[r2SCAN] MgGa7 [#225]: electronic DOS at the Fermi energy = 0.37 per eV per atom
[r2SCAN] V2Pd8In [#12]: electronic DOS at the Fermi energy = 0.73 per eV per atom
[r2SCAN] Ca2Ag2In3 [C2/m]: electronic DOS at the Fermi energy = 0.41 per eV per atom
[r2SCAN] Sr2Au3ZnAl4 [P-4m2]: electronic DOS at the Fermi energy = 0.41 per eV per atom
[r2SCAN] PtAgAu2 [Cmmm]: electronic DOS at the Fermi energy = 0.31 per eV per atom
[r2SCAN] Sr2AuGa5 [#63]: electronic DOS at the Fermi energy = 0.36 per eV per atom
[r2SCAN] NiMn5S8 [#216]: electronic DOS at the Fermi energy = 0.30 per eV per atom
[r2SCAN] MoFeRuZn [#216]: electronic DOS at the Fermi energy = 0.72 per eV per atom
[r2SCAN] Sc5HfAl2 [#55]: electronic DOS at the Fermi energy = 0.81 per eV per atom
[r2SCAN] La2Co3Ge [#166]: electronic DOS at the Fermi energy = 0.60 per eV per atom
[r2SCAN] Ta2AuAl3 [#194]: electronic DOS at the Fermi energy = 0.21 per eV per atom
[r2SCAN] Sr4Cu3Zn [#25]: electronic DOS at the Fermi energy = 0.60 per eV per atom
[r2SCAN] CaPd2Al [#194]: electronic DOS at the Fermi energy = 0.39 per eV per atom
[r2SCAN] Ni15GaSb4 [#123]: electronic DOS at the Fermi energy = 0.65 per eV per atom
[r2SCAN+rVV10] PtRh2Te6 [#162]: electronic DOS at the Fermi energy = 0.37 per eV per atom
[r2SCAN] Ca4Pd5As5 [#63]: electronic DOS at the Fermi energy = 0.36 per eV per atom